DFT results

compound  space group  case  theory  maximum distance from Mg to its first-shell neighbors [Å]  εzz (z normal to the (100) plane) [%]
Cd3MgS2Te2  Pmm2  -1.6% biaxial strain in the (100) plane  r2SCAN meta-GGA  2.756  1.628
monoclinic ordered Mg₀.₆Zn₀.₃Hg₀.₁S₀.₂Te₀.₈  Cm  (100)-plane biaxial strain: +2%  HSE06 hybrid DFT  2.803  -1.106